DFT results

tetragonal TaMoN (P4/nmm), Se substituting for N, on 1 of 8 sublattice sites / HSE06 hybrid DFT / DOS within ~0.4 eV of EF 0.214 states/eV per atom
orthorhombic ordered Ba0.5Ca0.5O (Pnma), Y substituting for Ba, on 1 of 8 sublattice sites / PBE0 / calculated width of the largest electronic gap close to EF 3.552 eV / calculated energy of the lowest unoccupied state relative to the highest occupied state 1.135 eV / total spin moment per cell 1 μ_B / maximum local spin moment 0.067 μ_B
triclinic PbSn2S3 (P-1), neutral Sn antisite on the Pb site, supercell of 36 atoms / r2SCAN meta-GGA / calculated width of the largest electronic gap close to EF 1.157 eV / calculated energy of the lowest unoccupied state relative to the highest occupied state 1.157 eV
hexagonal ScZrIn (P63/mmc) / GGA-PBEsol / K0 89 GPa
monoclinic AgSnAsTe3 (P21/m) / PET-OMAD-S (machine-learned potential) / Hill shear modulus 18.41 GPa / Hill-averaged Young's modulus 46.36 GPa / ν_VRH 0.259
(1 1 0) orthorhombic CaPtZn3 surface (Cmcm), 10.3-Å-thick slab / GGA-PBEsol / specific surface energy 1.1 J m-2
Sn3GeO8 (Cm), neutral Sn vacancy (site 2 of 3), 36-atom cell, from the pure elements / HSE06 hybrid DFT (remark: doubtful: it includes the strain energy of another functional's geometry) / formation energy E_f 11.9 eV
ZnSnGeO5 (C2/c) / SevenNet-0 (machine-learned potential) / mean atomic volume 14 A^3/atom
Fe2CuAl3 (P4/mmm), (110) surface, 4.1 Å film / HSE06 hybrid DFT / net magnetization 0.9 Bohr magnetons per atom
rhombohedral BaMoO3 (R-3m), Ce substituting for Ba, on 1 of 7 sublattice sites / r2SCAN+SOC / DOS within ~0.4 eV of EF 0.705 states/eV per atom
monoclinic ordered CdS0.25Se0.75 (Pm), neutral Se vacancy (site 2 of 6), vs. pure elements, 32 atoms/cell / r2SCAN meta-GGA / formation energy E_f 3.0 eV
triclinic TaW3S5Se3 (P1), Br substituting for Se (site 3 of 3), on 1 of 6 sublattice sites / r2SCAN+D3(BJ) / unit-cell parameter a 3.255 Å / b-axis length 5.637 Å / c-axis length 12.79 Å / average of the 3 shortest interatomic distances from the doping site 2.597 Å / relative variation of the volume per atom -1.555 %
Sr2SnO4 (P42/ncm), Zn substituting for Sn, 1 in 4 / r2SCAN+rVV10 (remark: doubtful: the moment doesn't fit the electron count, so bands are partly filled on this k-mesh) / total spin moment per cell 1.778 μ_B / maximum local spin moment 0.397 μ_B
ZrCu5Al7 (C2) / vdW-DF-cx / DOS within ~0.4 eV of EF 0.259 states/eV per atom
tetragonal LaPdAgSn2 (P4/nmm), neutral Sn vacancy (4-fold site), vs. pure elements, 30 atoms/cell / r2SCAN+SOC (remark: doubtful: it includes the strain energy of another functional's geometry) / formation energy E_f 1.8 eV
tetragonal CaY8 (I4/mmm), neutral C interstitial defect, supercell of 27 atoms / WC / DOS within ~0.4 eV of EF 1.621 states/eV per atom
(1 0 0) tetragonal LaZnPO surface (P4/nmm), 8.0-Å-thick slab / r2SCAN+rVV10 / specific surface energy 1.2 J m-2
(1 1 0) cubic TiNiZnIn surface (F-43m), 8.7-Å-thick slab / PET-OMat-S (machine-learned potential) / specific surface energy 1.0 J m-2
monoclinic TaMo3Si2Ge6 (Pm) / r2SCAN+SOC / DOS within ~0.4 eV of EF 0.209 states/eV per atom
cubic WPt12 (Im-3) / MACE-MPA-0 (machine-learned potential) (remark: without LO-TO splitting) / ω_max(Γ) 176 cm-1
rhombohedral La2PdZnO6 (R-3) / HSE06 hybrid DFT / unit-cell parameter a 5.664 Å / c-axis length 13.29 Å
wolframite-type magnesium wolframate (P2/c), Ni substituting for Mg, on 1 of 8 sublattice sites / r2SCAN meta-GGA / ΔE_sub 4.0 eV
rhombohedral indium sesquitelluride (In2Te3) (R-3c), (10-11) slab, 6.1-Å-thick slab / GGA-PBEsol / E_vac − E_VBM 5.2 eV
orthorhombic Ti2V10Cr3Mo (Pmmm) / DFT-LDA / DOS within ~0.4 eV of EF 1.462 states/eV per atom